First-principles data

- AlCo$_{2}$GaMn$_{2}$Rh$_{2}$ (space group P$\bar{4}$m2), 1:1 superlattice: PBEsol magnetic moment 1.01 μB/atom
- CoMnRu$_{4}$Sb$_{2}$ (space group P4/mmm), 1:1 superlattice: r²SCAN magnetic moment 0.75 μB/atom
- Ni$_{2}$Pt$_{2}$Ti (space group P2/c), 2:2 superlattice: PBEsol magnetic moment 0.16 μB/atom
- Cl$_{2}$Fe, nanosheet, parallel bilayer, Cl-on-Fe stacking: r²SCAN+rVV10 magnetic moment 1.33 μB/atom
- CoNi3Se4 (space group P-43m): HSE06 (remark: doubtful) magnetic moment 0.14 μB/atom
- FeLaO$_{3}$ (space group Pm$\bar{3}$m): LDA magnetic moment 0.51 μB/atom; vs experiment: FeLaO3 (orthorhombic perovskite, Pnma): saturation moment per atom 0.0088 μB (single crystal, in a saturating field, weak ferromagnetic moment of canted antiferromagnet, bulk)
- Co$_{5}$W (space group Cmmm): OFR2 magnetic moment 0.76 μB/atom
- BrClCrFIn (space group Pmm2), 2:2 superlattice: HSE06 magnetic moment 0.80 μB/atom
- Fe$_{2}$Ni$_{2}$TaZn (space group P$\bar{4}$m2), 2:2 superlattice: HSE06 magnetic moment 0.99 μB/atom
- FeMo$_{4}$ (space group I4/m): PBEsol magnetic moment 0.45 μB/atom
- Ba2FeRuO6 (space group Fm-3m): HSE06 magnetic moment 0.80 μB/atom
- C$_{4}$Fe$_{2}$LaY (space group P1), 2:2 superlattice: r²SCAN magnetic moment 0.33 μB/atom
- Ta4MoWFe2 (space group P4/mmm), 2 + 2 superlattice: r²SCAN (remark: doubtful: differences from other cells or methods may come from unequal k-meshes, smearings or other settings) magnetic moment 0.26 μB/atom
- Zr-Mn-Zn-Hg compound ZrMnZn3Hg (space group R3m): r²SCAN magnetic moment 0.32 μB/atom
- BaNbO$_{6}$RuSr (space group F$\bar{4}$3m), 1:1 superlattice: r²SCAN magnetic moment 0.10 μB/atom
- MnCrS4 (space group P-3m1), 2 + 2 superlattice: rev-vdW-DF2 magnetic moment 0.17 μB/atom
- CoNiPt$_{4}$ (space group P4/nmm): optB88-vdW+SOC magnetic moment 0.60 μB/atom
- OSTe$_{2}$U$_{2}$ (space group P$\bar{4}$m2), 1:1 superlattice: AM05+U magnetic moment 0.67 μB/atom
- CoNi3Al2 (space group Cm): r²SCAN magnetic moment 0.33 μB/atom
- ClErH, nanosheet, two monolayers in the same orientation, chlorine above chlorine: rVV10 magnetic moment 0.88 μB/atom
- Fe$_{8}$HfTiZn$_{2}$ (space group P$\bar{4}$m2), 1:1 superlattice: v2-sregTM (remark: doubtful: differences from other cells or methods may come from unequal k-meshes, smearings or other settings) magnetic moment 0.99 μB/atom
- FeMn$_{3}$Nb$_{4}$ (space group Pmmm): PBEsol magnetic moment 0.08 μB/atom
- VSnO4 (space group Cmmm), 1 + 1 superlattice: optB86b-vdW+SOC magnetic moment 0.17 μB/atom
- CoCu$_{3}$ (space group I4/mmm): AM05 magnetic moment 0.36 μB/atom